DFT results

crystal, space group, case, functional, remark, result
tetragonal MgGa2Al2, I4/mmm, "(1 0 0) face, slab thickness = 8.2 Å", PBEsol, -, computed E_gap 0.0 eV
monoclinic ordered AlAs0.875Sb0.125, Cm, "Al(As)× defect (site 4 of 7), 32-atom simulation cell", PBEsol, "doubtful: the moment doesn't fit the electron count, so bands are partly filled on this k-mesh", net magnetic moment of the simulation cell (spin only) 1 μ_B; maximum site-projected spin moment 0.155 μ_B
tetragonal Ta4Al5, I4/mmm, -, r2SCAN, -, a-axis length 8.831 Å; unit-cell parameter c 3.770 Å
trigonal ordered Hf0.5Ti1.5AlC, P3m1, "C(i)× defect, 32-atom supercell, referenced to the pure elements", HSE06, doubtful: it includes the strain energy of another functional's geometry, energy of formation 1.4 eV
La2SiO5, P21/c, "Br substituting for O (site 4 of 5), 1 in 40", AM05, -, net magnetic moment of the simulation cell (spin only) 1 μ_B; maximum site-projected spin moment 0.309 μ_B
monoclinic Ca3MgO12, C2, -, MACE-MPA-0+D3(BJ) (machine-learned potential), -, heat of formation -1.6 eV per atom
MgLaSc2Pd4, R-3m, -, PET-OMAD-S (machine-learned potential), -, lowest zone-centre optic mode frequency (negative when imaginary) 62.07 cm-1
monoclinic Y4SiSeS2, P2/m, -, r2SCAN, -, DOS near EF (about ±0.4 eV) 0.315 states/eV per atom
monoclinic ordered AlP0.25As0.75, Pm, "As(i)× defect, 32-atom simulation cell", r2SCAN, -, maximum host-atom displacement 1.277 Å
tetragonal CdHgGeSe4, I-4, "V(Hg)× defect, 35-atom supercell, referenced to the pure elements", AM05, doubtful: it includes the strain energy of another functional's geometry, energy of formation 2.5 eV
monoclinic Mo3VS6Se2, Cm, "neutral interstitial vanadium, 24-atom supercell, referenced to the pure elements", r2SCAN+rVV10, doubtful: it includes the strain energy of another functional's geometry, energy of formation -1.3 eV
tetragonal PdAgSn4, P4/mmm, -, PET-MAD-S 1.6 (machine-learned potential), -, lowest zone-centre optic mode frequency (negative when imaginary) 56.28 cm-1
orthorhombic Sc2Ni5Cu5, Pmmm, "La(Sc) defect (next to 10 Cu and 8 Ni), site fraction 1/4", PBEsol, -, substitutional energy -0.2 eV
cubic TiIrCoSi, F-43m, "(1 1 0) face, slab thickness = 10.4 Å", r2SCAN, not the ground state, work function φ 4.5 eV
1T-TiSSe, -, "nanosheet, layer count 3", LDA, doubtful, work function φ 5.7 eV
monoclinic NaAlAsO4F, C2/c, "He(i)× defect, 32-atom simulation cell", r2SCAN, -, maximum host-atom displacement 0.426 Å
trigonal VSnGe, P3212, -, PBEsol, -, DOS near EF (about ±0.4 eV) 0.617 states/eV per atom; near-EF spin polarization 5.77 %; G_Hill 75.75 GPa; polycrystalline Young's modulus (Hill) 188.8 GPa; Γ-point frequency of the computational cell's topmost phonon branch 256.5 cm-1; maximum site-projected spin moment 0.259 μ_B
tetragonal TaCo2Ni, I-4m2, -, PBEsol, -, mean atomic volume 12 Å³/atom
monoclinic ZrSnS3Se, Pm, -, HSE06, -, computed E_gap 0.5 eV
TiRuRhIn, F-43m, "(110) surface, 8.8 Å film", LDA, -, work function φ 4.7 eV
tetragonal LaRuNiAs2, P4/nmm, "(1 0 0) face, slab thickness = 4.2 Å", BEEF-vdW, -, work function φ 4.2 eV
monoclinic ordered GeSe0.25Te0.25S0.5, Pm, -, r2SCAN, -, index of refraction at 193 nm 1.356; optical extinction coefficient at a wavelength of 193 nm 2.030
rhombohedral Rh4Co, R-3m, "(11-20) face, slab thickness = 6.6 Å", PBEsol, -, DOS near EF (about ±0.2 eV) 1.659 states/eV per atom; near-EF spin polarization -10.88 %; maximum site-projected spin moment 1.940 μ_B
rhombohedral ordered TiTa0.5Nb0.5C2, R-3m, "Ti(Ta)× defect, 32-atom supercell, referenced to the pure elements", PBEsol, -, energy of formation -0.5 eV